Simulation summary

Q: What does ωB97X-D3(BJ) give for the transition state of the gas-phase protolysis MoO2I2 + CH3CH(CH3)OH → MoO2(CH3CH(CH3)O)I + HI (singlet path)?
A: The Mo-I distance (breaking bond) is 3.25 Å, the Mo-I Mayer bond order (breaking bond) is 0.38, the H-O distance (breaking bond) is 1.35 Å, the H-O Mayer bond order (breaking bond) is 0.25, the Mo-O distance (forming bond) is 1.95 Å and the Mo-O Mayer bond order (forming bond) is 0.67.